DFT results

perovskite SrZrO3 with 1 Bi for Sr and 1 K for Sr in 8 formula units, lowest arrangement found, stress-free, space group P1, pseudocubic axes a ≤ b ≤ c / PBEsol on r2SCAN+rVV10 geometries (remark: not checked against measurements; functionals give different space groups) / site-averaged aa component of the K Born effective charge tensor 1.26 e / avg. K Born effective charge (BEC, bb component) 1.19 e / average Born effective charge of K along the c axis 1.14 e / site-averaged aa component of the Zr Born effective charge tensor 5.93 e / avg. Zr Born effective charge (BEC, bb component) 5.86 e / average Born effective charge of Zr along the c axis 5.92 e